Simulation summary

Hf$_6$SnBi$_2$ intermetallic [P-62m]
functional: HSE06
formation enthalpy: -0.2 eV atom⁻¹

AgRbSiCl$_6$ [P312]
functional: HSE06
formation enthalpy: -1.2 eV atom⁻¹

PbGeO$_4$ [Cmmm]
functional: PBEsol
formation enthalpy: -1.3 eV atom⁻¹

Ta2As2SO [P-1]
functional: BEEF-vdW
remark: doubtful: it includes the strain energy of another functional's geometry
formation enthalpy: -0.8 eV atom⁻¹

tantalum sulfide Ta$_2$S$_5$ [C2/c]
functional: TPSS
remark: doubtful: it includes the strain energy of another functional's geometry
formation enthalpy: -0.7 eV atom⁻¹

PtAuSb2 [P-3m1]
functional: MS2
formation enthalpy: -0.3 eV atom⁻¹

strontium platinum germanide SrPtGe$_3$ [I4mm]
functional: LAK
formation enthalpy: -0.6 eV atom⁻¹

Ni$_2$Pd$_4$Co$_3$In$_3$ intermetallic [P3m1]
functional: rSCAN
remark: doubtful: it includes the strain energy of another functional's geometry
formation enthalpy: -0.1 eV atom⁻¹

Ga2B4AsSb5 [Pmm2]
functional: MACE-MPA-0 (machine-learned potential)
formation enthalpy: 0.2 eV atom⁻¹

ruthenium indium phosphide Ru$_6$In$_5$P [Immm]
functional: HSE06
formation enthalpy: -0.1 eV atom⁻¹

molybdenum iridium nickel silicide Mo$_2$IrNiSi$_2$ [F-43m]
functional: PBEsol
formation enthalpy: -0.1 eV atom⁻¹

CdPb$_5$Se$_3$Te$_3$ [P3m1]
functional: r2SCAN
formation enthalpy: -0.6 eV atom⁻¹

europium copper arsenide EuCuAs [I4$_1$md]
functional: PBEsol
formation enthalpy: -0.9 eV atom⁻¹

GaAl$_3$N$_3$P [Cm]
functional: PET-MAD-S 1.6 (machine-learned potential)
formation enthalpy: -1.0 eV atom⁻¹

Au3AlSbBi [P21/m]
functional: HSE06
remark: doubtful: it includes the strain energy of another functional's geometry
formation enthalpy: -0.1 eV atom⁻¹

C12H4At4Se2S4 [P-1]
functional: rVV10
remark: doubtful: the cell isn't fully relaxed
formation enthalpy: 0.2 eV atom⁻¹

RePt2 [I41/amd]
functional: MACE-MPA-0 (machine-learned potential)
formation enthalpy: 0.0 eV atom⁻¹

Mg2C3 [Pnnm]
functional: r2SCAN
formation enthalpy: 0.0 eV atom⁻¹
experiment: formation enthalpy 79.5 kJ/mol (298 K)

nickel tin arsenide Ni$_5$SnAs$_2$ [Immm]
functional: PBEsol
formation enthalpy: -0.3 eV atom⁻¹

NbAu$_3$Ni intermetallic [C2/c]
functional: r2SCAN
formation enthalpy: -0.1 eV atom⁻¹

HfZrC2 [P3m1]
functional: SOGGA
formation enthalpy: -0.9 eV atom⁻¹

Al$_7$PN$_2$Sb$_4$ [R3m]
functional: HSE06
remark: doubtful: it includes the strain energy of another functional's geometry
formation enthalpy: -0.2 eV atom⁻¹

CrCsS$_2$O$_8$ [P-3]
functional: WC
remark: doubtful: it includes the strain energy of another functional's geometry
formation enthalpy: -1.7 eV atom⁻¹

Ga$_2$MgSiAs$_4$ [Aem2]
functional: LDA
remark: doubtful: it includes the strain energy of another functional's geometry
formation enthalpy: -0.3 eV atom⁻¹